Q: What does GGA-PBEsol give for a C-for-O substitution in monoclinic gallium oxide (threefold (two tetrahedral Ga neighbors) O site, charge -1, 1 unpaired electron)?
A: The C-Ga bond length (2 nearest Ga atoms) is 1.87 angstrom, the longitudinal force constant ΦL(C–Ga) for the 2 Ga atoms nearest to C is 16.5 eV/Å², the separation between carbon and its 3rd closest neighbouring gallium atom is 1.90 angstrom and the C–Ga stretching force constant for the 3rd nearest Ga atom is 14.7 eV/Å².